Computed values

With r2SCAN, we obtain for a neutral Ga-on-Mg antisite defect (Ga_Mg) in Mg2GaAl3O8 (space group R-3m) (28-atom cell) an average outward displacement of the defect's nearest neighbors of 0.029 angstrom and a maximum displacement of a host atom from its unrelaxed position of 0.050 angstrom.
Calculations on a neutral S monovacancy (v_S) (site 1 of 8) in VW2NbS8 (space group P3m1) (36-atom cell) with PBE+D3(BJ) yield an average outward displacement of the defect's nearest neighbors of -0.021 angstrom and a maximum displacement of a host atom from its unrelaxed position of 0.028 angstrom.
With PBEsol, we obtain for a neutral Pd-on-Fe antisite defect (Pd_Fe) (site 2 of 2) in Fe6PtPd (space group P4/mmm) (32-atom cell) an average outward displacement of the defect's nearest neighbors of 0.026 angstrom and a maximum displacement of a host atom from its unrelaxed position of 0.044 angstrom.
Calculations on a neutral N monovacancy (V_N) in HfTaN2 (space group P-6m2) (36-atom cell) with PBE yield an average outward displacement of the defect's nearest neighbors of 0.000 angstrom and a maximum displacement of a host atom from its unrelaxed position of 0.073 angstrom.